monoclinic C3SSe2Y6 (space group C2/m), at 1.5 GPa by LDA => N(E) within ~0.4 eV of E_F 0.152 states/eV per atom
cubic CuPd3 (space group Pm-3m) by r2SCAN+SOC => N(E) within ~0.4 eV of E_F 0.919 states/eV per atom
monoclinic NbO8P2Sr (space group C2/m) by r2SCAN => N(E) within ~0.4 eV of E_F 0.369 states/eV per atom
monoclinic CdCo6In2Sc3 (space group C2/m) by BEEF-vdW => N(E) within ~0.4 eV of E_F 0.924 states/eV per atom
monoclinic AlSn3Ta4V4 (space group P2/m) by r2SCAN+D3(BJ) => N(E) within ~0.4 eV of E_F 0.735 states/eV per atom, mixing energy relative to TaVSn and TaVAl in the Imma structure -6.175 meV per atom
Co4Rh (space group I4/m) by PBEsol+SOC => N(E) within ~0.4 eV of E_F 1.307 states/eV per atom, largest atomic spin magnetic moment 1.749 μB, magnitude of the largest atomic orbital magnetic moment 0.081 μB
Sc2CoRu2Ir (space group C2/m) by PBEsol => N(E) within ~0.4 eV of E_F 0.990 states/eV per atom, spin polarization near the Fermi level -11.37 %, VRH shear modulus G 69.02 GPa, VRH-averaged elastic modulus E 186.2 GPa, maximum phonon frequency at Γ (simulation cell) 306.5 cm⁻¹, largest atomic spin magnetic moment 0.516 μB
triclinic AgO4S (space group P-1), (010) plane strained biaxially by -3% by PBEsol => N(E) within ~0.4 eV of E_F 0.317 states/eV per atom, strain energy per atom 3.105 meV per atom, average in-plane normal stress (+ tensile, − compressive) -1.266 GPa
LuIr2B2N (space group I4/mmm) by r2SCAN => N(E) within ~0.4 eV of E_F 0.181 states/eV per atom, maximum phonon frequency at Γ (simulation cell) 1209 cm⁻¹
tetragonal C3Ta2Zr (space group P4/nmm) by r2SCAN+SOC => N(E) within ~0.4 eV of E_F 0.269 states/eV per atom
orthorhombic PbRh2SiY2 (space group Imma) by WC => N(E) within ~0.4 eV of E_F 0.732 states/eV per atom
tetragonal Al6NiPtRh4 (space group I4/mmm) by r2SCAN => N(E) within ~0.4 eV of E_F 0.409 states/eV per atom